crystal & space group & system & method & remark & result \\
\hline
zinc-blende GeSi & - & substitutional Zr impurity at the Si site, ordered structure, neutral charge state, off-center Zr & DFT (PBEsol) & from a small supercell, whose images affect the defect strongly & on-site IFC of Zr (softest axis) 4.8 eV/Å²; on-site force constant of Zr along the intermediate principal axis 14.7 eV/Å²; Zr self-force constant along the stiffest principal axis 14.7 eV/Å² \\
Sc dissolved interstitially in a-SiCN:H with 39% H & - & ground-state site in each structural model, averaged over models & r²SCAN+rVV10 on r²SCAN geometries & not checked against measurements; the glass is a bond-switching model & (+3/+1) level relative to the valence band maximum 0.07 eV; (+1/0) level relative to the valence band maximum 2.62 eV \\
the reaction SiHI* → SiI* + H* on Si-terminated C54-TiSi2(111) & - & - & rev-vdW-DF2 & - & stretched Si-H bond length in the TS geometry (bond breaking) 2.07 Å; magnitude of the imaginary frequency at the transition state in the rigid-slab approximation 525 cm^-1; net Bader charge of the adsorbate at the transition state -0.63 e; ΔE$_{ZPE}$‡ for the forward reaction -0.07 eV \\
fluorinated α-Al$_{2}$O$_{3}$(0001) with 15.3 F/nm² & - & reaction Al* + 3 F* + 2 C2H6(g) → Al vacancy + AlF(C2H5)2(g) + 2 HF(g) at a top Al atom (originally bonded to 3 O and 3 F), surface unit cell of 1.37 nm² & HSE06-D3(BJ)//r²SCAN+rVV10 & r2SCAN+rVV10 missed its lab check on which materials etch & overall energy of reaction per atom etched 8.35 eV \\
fourth transition state in the aqueous cleavage of the Si-N bond of Si(NH2)3-NHSi(OH)3 (a cluster model of silicon nitride) by F⁻ & - & 3 further explicit waters, etchant at 1 mol/L, associative path; at this point: H transfer & ωB97M-V/SMD//B3LYP-D4 & - & WBI of the Si–N bond to the leaving group 0.41; intrinsic atomic orbital (IAO) charge on the Si center 1.78 e; IAO partial charge of the leaving nitrogen atom -0.97 e \\
reaction Ru(C2H5)Cp(CO)2* → RuCp(CO)2* + C2H5* on Ru(0001) precovered with 10.1 O per nm² & - & 1.59 nm² surface supercell & RPBE//rev-vdW-DF2 & the reactant is unbound in this method, so this means little; the top lies below the separated reactants or products & E$_{a}$ from the adsorbed reactant -0.30 eV \\
amorphous Si3N4 with 4.3 NH2 and 4.3 NH per nm² & - & etch step (*N)3Si(NH2) + HF(g) + H2O(g) → (*N)2SiF(NH2) + *NH + H2O(g) (HF breaking the Si-N back bond, with H2O as the proton's relay), at the Si that starts bonded to N at 1.72, N at 1.75, N at 1.77 and N at 1.77 Å, whose 1.77 Å bond breaks, 1.16 nm² cell & rev-vdW-DF2//r²SCAN+rVV10 & not checked against measurements; its edge-sharing tetrahedra may be unusually reactive; one patch of a glass that a learned potential made; one site of one small amorphous model; the surface is metastable, as it has a lower form & energy of reaction for infinitely separated reactants and products -1.04 eV; reaction energy from separated reactants to adsorbed products -1.45 eV; desorption energy E$_{des}$ of the volatile product 0.41 eV \\
Cl_O in a-InGaZnO$_{4}$ (cooling rate 270 K/ps) & - & O position, pre-defect bond distances (Å): 1.83 (Ga), 2.02 (Zn), 2.14 (In), 2.21 (In) & DFT (r2SCAN) & a learned potential made the glass; not checked against measurements; one site in one model & O vacancy filling energy relative to ½Cl$_{2}$ (q = 0 empty, q = +1 filled, E$_{F}$ at the CBM, negative if exothermic) -1.62 eV; O vacancy filling energy relative to ½Cl$_{2}$ (q = +2 empty, q = +1 filled, E$_{F}$ at the CBM, negative if exothermic) -1.44 eV \\
monoclinic HfO2 & P21/c & F on O's site, in its lowest form at each charge & HSEsol & not checked against measurements & relaxation volume for q = +1, E$_{F}$ at the VBM -0.9 Å³; relaxation volume in charge state +1 with the Fermi level at the conduction band minimum 0.9 Å³; change in formation energy per unit tensile biaxial strain in the (001) plane for charge state +1 with the Fermi level at the valence band maximum 8 meV/%; rate of change of formation energy with axial tensile strain, stress applied along [100] only, charge +1, electron chemical potential at the valence band maximum 36 meV/% \\
breakup of the gaseous Ru(O$_{2}$CH)⁺ ion into a singly charged ruthenium cation and neutral O$_{2}$CH & - & - & ωB97M-V//ωB97X-D3(BJ) & not checked against measurements; an atom's spin-orbit lowering may be too small & dissociation energy (T = 0 K) 3.09 eV \\
reaction of adsorbed cyclo[C(CCH)CHCH(O)CHCHCH] with adsorbed O to adsorbed cyclo[C(CC)CHCH(O)CHCHCH] and OH on Mo(111) & - & - & harmonic transition-state theory on r²SCAN+rVV10//rev-vdW-DF2 & the same calculation in rev-vdW-DF2 missed its lab check on barriers & base-10 logarithm of the per-site forward rate constant in s⁻¹ at 200 °C and unit coverages 3.0; base-10 logarithm of the per-site forward rate constant in s⁻¹ at 300 °C and unit coverages 4.8; base-10 logarithm of the per-site forward rate constant in s⁻¹ at 400 °C and unit coverages 6.0; log10 of the reverse rate constant in s⁻¹ at 300 °C, per site at unit coverages 4.4 \\
Σ37 (743)[-111] symmetric tilt grain boundary in diamond-cubic Si & - & - & DFT (r2SCAN) & from thin grains and few k-points, so it can be tenths of an eV off; may depend on the cell's size & highest occupied level relative to the bulk VBM -0.11 eV; lowest unoccupied level measured from the bulk CBM 0.10 eV \\
amorphous Ga$_{2}$O$_{3}$ (a-Ga$_{2}$O$_{3}$) & - & O atom (neighbours Ga at 1.91 Å (which has 5 O), Ga at 1.94 Å (5 O), Ga at 1.96 Å (5 O)), defect-free, melt-quenched sample 4, broadened by 1 eV, energy scale aligned to the experimental peak of ZnO & r²SCAN with half a core hole & such values missed their lab check; a learned potential made the glass & O K-edge absorption onset at a cross section of 0.25 Mb 532.39 eV; O K-edge absorption centroid position in the 528–548 eV window 539.37 eV; photon energy of the 1st of 3 absorption maxima at the oxygen K edge 534.4 eV; energy of the 2nd of 3 maxima in the oxygen K-edge X-ray absorption spectrum 539.6 eV; position of the 3rd of 3 oxygen K-edge X-ray absorption peaks 542.4 eV \\
yttrium-doped Hf$_{0.5}$Zr$_{0.5}$O$_{2}$, antipolar orthorhombic phase (Pbca), 6.25% of cation sites doped, 1.56% of oxygen sites vacant as compensation & - & epitaxially strained to the (001) plane of the polar phase at -3% biaxial strain, in its own lowest-energy orientation, single Hf$_{15}$Zr$_{15}$Y$_{2}$O$_{63}$ SQS & r²SCAN+rVV10 & - & effective coordination number of oxygen 3.4; average bond length l$_{av}$ of O 2.135 Å \\
TaBe$_{12}$ & I4/mmm, tetragonal & structure optimized with r2SCAN & hybrid DFT (HSE06) & - & product of bulk resistivity and electron mean free path for current along a, with constant mean free path 20.4 ×10⁻¹⁶ Ω m²; ρ₀λ product along c (constant mean free path approximation) 11.3 ×10⁻¹⁶ Ω m²; ρ·λ (constant-MFP model, with ρ taken as 3/Tr σ) 16.1 ×10⁻¹⁶ Ω m² \\
amorphous SiO$_{2}$ with 4.1×10¹⁴ OH/cm² & - & RuO4 adsorbed on a full inhibitor layer of (dimethylamino)trimethylsilane (bound by SiMe3(NMe2) + H* → SiC3H9* + C2H7N; 2.8 per nm²), less one molecule per cell,, 1.45 nm² surface unit cell & r²SCAN+rVV10 & not checked against measurements; one patch of a glass that a learned potential made; the slab has a lower form & energy of molecular adsorption, with negative values meaning bound -0.49 eV \\
wurtzite-structure (B4) CoO(0001) with 5.7 bridging OH per nm², standing in for the native oxide of cobalt & - & 3-hexyne adsorbed, 1.40 nm² surface unit cell & HSE06-D3(BJ)//r²SCAN+rVV10 & not checked against measurements & energy of molecular adsorption, with negative values meaning bound -0.70 eV \\
niobium metal & Im$\bar{3}$m, cubic & exchange of a host Nb atom with a neighboring Nb vacancy, d = 2.86 Å, Δ(x, y, z) = (0.5, 0.5, 0.5) in fractional coordinates & r²SCAN + a wind-force scattering model & this method missed its lab check; its sign is often wrong in transition metals & electromigration wind-force coefficient K, Z*$_{wind}$ × ρ, with j parallel to the jump vector (negative = force in the direction of electron flow) 124 μΩ cm \\
undercoordinated Si atom with three O neighbours near the interface in model 2 of SiO$_{2}$ on Si(001) & - & 2.6 Å into the amorphous SiO2 from interface 1, total charge 0, reaction: Si-H → bare Si + H on a nearby anion & HSE06 + transition-state theory with a kT/h prefactor & one path at one site in one model; this method missed its lab check & log10(k$_{forward}$ [s⁻¹]), ZPE included, at 125 °C -31.7; log10(k$_{forward}$ [s⁻¹]), ZPE included, at 400 °C -13.3 \\
S at the coincidence interface of Rh(111) with TiN(001) & - & one solute atom per 1.00 nm², matched at 16:11 surface cells, rotated by 4.3°, TiN strained by 2.4% and -0.8% & DFT (PBEsol) & the same calculation in r2SCAN missed its lab check; an idealized interface, with no sites tried inside the TiN & Rice-Wang change in work of separation per solute atom, solute on the TiN fracture surface (negative if embrittling) 0.13 eV \\
a-GaZnO (Ga:Zn = 1:2) & - & Ga atom (neighbours O at 1.79, 1.81 and 1.83 Å; nearest metal Zn at 3.04 Å; 1.88 Å from the defect) at an O vacancy (charge +1; the missing O was bonded to 1 Ga and 2 Zn; nearest metals Zn at 1.7 Å, Ga at 1.9 Å, Zn at 2.5 Å, Zn at 3.4 Å and Zn at 3.4 Å) & LAK on r²SCAN geometries & a learned potential made the glass; this form is never the stable one in HSE06 & atomic s spin population ρ$_{s}$ in the PAW sphere 0.027 electrons; p spin population ρ$_{p}$ inside the atom's PAW sphere 0.062 electrons; d-orbital spin population in the atom's PAW sphere 0.012 electrons \\
V_O in a-In-Ga-Zn-O (In:Ga:Zn = 1:3:6) & - & 154-atom supercell, sample 1 & DD-PBE0 + transition-state theory with r²SCAN prefactors & a learned potential made the glass; not checked against measurements & activation energy for defect diffusion (charge +2, 100–400 °C) 1.78 eV; Arrhenius pre-exponential of the diffusivity as log10(D$_{0}$ in cm²/s), q = +2, T = 100–400 °C -0.2 \\
w-ZnO:Mg with Mg at 50% of cation sites & - & (0001) epitaxial film, -1% biaxial strain, alloy modeled by one Zn$_{24}$Mg$_{24}$O$_{48}$ SQS & DFT (r2SCAN) & the same calculation in r2SCAN+rVV10 missed its lab check & electronic dielectric constant in the basal plane 3.37; ε$_{∞}$,∥ 3.45 \\
monoclinic (P21/c) HfO$_{2}$ where Nb occupies 12.5% of the cation sites and N occupies 6.25% of the anion sites & - & cell and ions relaxed to zero stress, single Hf$_{28}$Nb$_{4}$O$_{60}$N$_{4}$ SQS cell & r²SCAN+rVV10 & - & effective coordination number of nitrogen 3.7; average bond length l$_{av}$ of N 2.108 Å \\